crystal, symmetry, theory, remark, surface energy [J/m2]
(1 0 0) Ba3Bi2(PO4)4 surface, C2/c, r2SCAN meta-GGA, -, 0.51
(1 0 0) ScTi3N surface, Pm-3m, r2SCAN meta-GGA, -, 1.56
(2 0 -1) InHf6N3 surface, P21/m, r2SCAN meta-GGA, -, 1.48
(1 0 0) CaAg16Mg7Ge8O32 surface, I-4, r2SCAN meta-GGA, perhaps lowered by a distortion, 1.62